First-principles data

r²SCAN gives a neutral In-on-Al antisite in In2AlP3 in C2221 (24-atom cell, from the pure elements) an E$_{form}$ of 0.84 eV.
HSE06 predicts that Ni3AuSb8 in R-3 has an electronic DOS in a window of about ±0.4 eV centered on the Fermi energy of 0.286 states/eV per atom.